Computed values

With HSE, we obtain for tetragonal HgMgSe4Zn2 (space group P-4m2, No. 115) (-1.5% isotropic strain within the (001) plane) (remark: without LO-TO splitting) a highest phonon wavenumber at q = 0 (without LO–TO splitting) of 326 1/cm.

Calculations on orthorhombic AgLuOS (space group Cmme, No. 67) with WC (remark: doubtful: it includes the strain energy of another functional's geometry) yield a formation energy of -1.99 eV per atom.